Simulation summary

According to r2SCAN, EuCu5In (R-3m, no. 166) has a shear modulus of 38.4 GPa, a modulus of elasticity in tension of 102 GPa, a transverse contraction ratio of 0.33, a ρ of 8.76 g/cm³, a B of 97.0 GPa and an elastic anisotropy (universal index) of 0.23.

At the r2SCAN level, La2Pd6Si (P-3m1, no. 164) shows an average interband ε₂ between 800 and 2500 nm of 24.

According to r2SCAN+rVV10, CsAgS (Cmcm, no. 63) has a minimum silver–sulfur bond distance d_min of 2.36 Å and a minimum cesium–sulfur bond distance d_min of 3.54 Å.

At the r2SCAN level, BaMg3Al2 (C2/m) (remark: metallic, and in good metals electrons carry most of the heat) shows a B/G ratio of 1.72, a compressional wave velocity of 4.95 km s⁻¹, a sound velocity v_T (shear mode) of 2.83 km s⁻¹, an average speed of sound of 3.15 km s⁻¹, a θ_Debye of 312 K and a lower limit of lattice thermal conductivity of 0.65 W/(m K).

At the r2SCAN level, RbMnTiS3 (P-1, no. 2) shows a VB effective density of states at 300 K of 5e+20 cm^-3, a separation of the two highest valence bands in the VBM spin channel of 0.07 eV and an energy separation between the spin-up and spin-down valence-band maxima of 0.05 eV.

At the r2SCAN level, BaPdCuSn2 (I-4m2, no. 119) shows a formation energy from the elements of -0.54 eV/atom.

At the r2SCAN level, Gd4Si3S12 (P2_1/c, no. 14) shows a VB effective density of states at 300 K of 1.2e+20 cm^-3, a separation of the two highest valence bands in the VBM spin channel of 0.00 eV and an energy separation between the spin-up and spin-down valence-band maxima of 0.06 eV.

At the r2SCAN+rVV10 level, C30H38S12 (P-1) shows a m*_DOS (electrons) of 6.1 mₑ, an effective density of states in the conduction band at 300 K of 3.8e+20 cm^-3, an energy separation to the next conduction band of 0.19 eV, an effective hole mass of 8.0 mₑ, a m*_DOS,h of 6.3 mₑ and a VB effective density of states at 300 K of 4e+20 cm^-3.